DFT results

Ga12IrLa2 [#125] by DFT-r2SCAN → density of states at the Fermi level with spin-orbit coupling 0.21 per eV per atom
SrPtSi2 [Cmcm] by DFT-r2SCAN → shortest Pt–Si bond length 2.42 Å, shortest Sr–Si bond length 3.22 Å
α-V2Sr2O7 [#2] by DFT-r2SCAN → m*_DOS (electrons) 11 mₑ, effective density of states at the conduction band edge at 300 K 8.9e+20 cm⁻³, energy separation to the next conduction band 0.00 eV, hole effective mass 32 mₑ, hole DOS effective mass 13 mₑ, effective density of states at the valence band edge at 300 K 1.1e+21 cm⁻³
Ni4Hf3Sb4 [#121] by DFT-r2SCAN → nickel electric field gradient (V_zz) -2.50 ×10²¹ V/m², asymmetry parameter η of the Ni EFG tensor 0.09, magnitude of the Ni quadrupole coupling constant 9.78 MHz, highest-frequency Ni NQR line 4.89 MHz
Pt2LuSi2 [#129] by DFT-r2SCAN → PDOS(E_F) of lutetium 5d orbitals per eV per atom of Lu 0.58, PDOS(E_F) of lutetium 4f orbitals per eV per atom of Lu 0.002, PDOS(E_F) of platinum 5d orbitals per eV per atom of Pt 0.39, PDOS(E_F) of silicon 3p orbitals per eV per atom of Si 0.31
K2ScNpTe4 [P2/m] by r2SCAN+rVV10 → shortest Sc–Te bond length 2.98 Å, shortest Np–Te bond length 3.13 Å, shortest K–Te bond length 3.42 Å
IrCa3 [#63] by r2SCAN+rVV10 → second-order elastic constant C44 16.5 GPa, second-order elastic constant C55 31.3 GPa, second-order elastic constant C66 24.9 GPa
ZnRh3Hf4 [#139] by DFT-r2SCAN → Im ε_inter at ħω = 3 eV 9.3, Im ε_inter at ħω = 5 eV 14